Simulation summary

When cleavage fracture on (101) planes in Bi2O2Se (I4/mmm) (anti-ThCr2Si2-type structure, cut between atomic planes 1.10 Å apart, with Bi outermost on both sides) is calculated with DFT (r2SCAN), the traction at a rigid opening displacement of 0.15 Å is 5.32 GPa, the traction at a rigid opening displacement of 0.3 Å is 8.43 GPa, the traction at a rigid opening displacement of 0.45 Å is 9.93 GPa, the traction at a rigid opening displacement of 0.6 Å is 10.3 GPa, the traction at a rigid opening displacement of 0.8 Å is 9.87 GPa and the traction at a rigid opening displacement of 1.05 Å is 8.52 GPa. When (111) cleavage through a layer of substitutional Mn on Cu sites in Cu (Fm-3m) (Γ_Mn = 6.03 nm⁻² (1 per 3 primitive 2D cells), cell charge q = 0, cleaved between atomic planes spaced by 2.06 Å) is calculated with DFT (r2SCAN), the traction at a rigid opening displacement of 2.2 Å is 4.00 GPa. We ran DFT (r2SCAN) on cleavage through a sheet of Fe on Mo sites in the (001) plane of MoSi2 (I4/mmm) (C11b structure, 2.44 Fe per nm² or 1 per 4 primitive cells of the plane, neutral cell, cut between atomic planes 1.33 Å apart, with Si outermost on both sides) and found that its traction at a rigid opening displacement of 2.2 Å is 4.87 GPa. When cleavage through a sheet of Ge on Mo sites in the (100) plane of Mo (Im-3m) (2.52 Ge per nm² or 1 per 4 primitive cells of the plane, neutral cell, cut between atomic planes 1.58 Å apart) is calculated with DFT (r2SCAN) (remark: r2SCAN probably overstates the clean faces' magnetism), the traction at a rigid opening displacement of 2.2 Å is 10.8 GPa. We ran DFT (r2SCAN) on cleavage on the (11-20) plane of SiO2 (P3121) (α-quartz structure, a corrugated cut whose sides interlock by 1.05 Å, with O outermost on both sides) and found that its traction at a rigid opening displacement of 0.15 Å is 31.0 GPa, its traction at a rigid opening displacement of 0.3 Å is 47.0 GPa, its traction at a rigid opening displacement of 0.45 Å is 53.8 GPa, its traction at a rigid opening displacement of 0.56 Å is 55.0 GPa, its traction at a rigid opening displacement of 0.6 Å is 54.9 GPa and its traction at a rigid opening displacement of 0.8 Å is 51.1 GPa. We ran DFT (r2SCAN) on cleavage fracture on (111) planes in BN (F-43m) (split across an interplanar gap of 1.56 Å, exposing boron on one face and nitrogen on the opposite face) and found that its traction at a rigid opening displacement of 1.05 Å is 76.1 GPa, its traction at a rigid opening displacement of 1.4 Å is 40.0 GPa, its traction at a rigid opening displacement of 1.9 Å is 19.4 GPa, its traction at a rigid opening displacement of 2.6 Å is 7.05 GPa and its traction at a rigid opening displacement of 3.6 Å is 0.74 GPa. When cleavage fracture on (110) planes in NiGa (Pm-3m) (cleavage across an interplanar gap of 2.03 Å, exposing Ni and Ga atoms on each side) is calculated with DFT (r2SCAN), the traction at a rigid opening displacement of 0.15 Å is 12.9 GPa, the traction at a rigid opening displacement of 0.3 Å is 19.0 GPa, the traction at a rigid opening displacement of 0.45 Å is 20.6 GPa, the traction at a rigid opening displacement of 0.6 Å is 19.9 GPa, the traction at a rigid opening displacement of 0.8 Å is 17.5 GPa and the traction at a rigid opening displacement of 1.05 Å is 14.2 GPa.